Calculated properties

| Crystal | Symmetry | Case | Theory | Result |
|---|---|---|---|---|
| Ga5Al7O16 | R3m | - | r2SCAN meta-GGA | density ρ 4.35 g/cm³; E_coh per atom 5.74 eV per atom |
| Cu2CdSiO4 | No. 121 | - | r2SCAN meta-GGA | density ρ 5.75 g/cm³; formation energy ΔE_cp relative to the most competing phases 177 meV per atom; E_coh per atom 4.60 eV per atom; density of states at the Fermi level 0.30 per eV per atom |
| TiSeS | No. 186 | non-spin-polarized | r2SCAN+rVV10 | density ρ 4.30 g/cm³; E_coh per atom 4.92 eV per atom |
| GaSn2Si2 | No. 82 | - | r2SCAN+rVV10 | density ρ 4.62 g/cm³; formation energy ΔE_cp relative to the most competing phases 187 meV per atom; E_coh per atom 3.73 eV per atom; density of states at the Fermi level 0.40 per eV per atom |